Task: estimate the RPBE at r²SCAN's lattice result for S on O's site next to Sr on Hf's site in monoclinic HfO2 [P21/c] (charge +4, at a 3-fold site of O, C1 symmetry).
Answer: interatomic distance d_S–O from the defect S, averaged over 3 adjacent O atoms 1.571 angstrom